Calculated properties

* Ru(cymene)(tmm) adsorbed on Ru(0001) precovered with 7.5 O per nm², 1.59 nm² cell, cymene: p-cymene, tmm: trimethylenemethane: r2SCAN+rVV10//rev-vdW-DF2 (remark: the same calculation in rev-vdW-DF2 missed its lab check on clean surfaces) E_ads (negative if bound) -1.93 eV, adsorption energy relative to that on the clean surface (positive = destabilized) 0.36 eV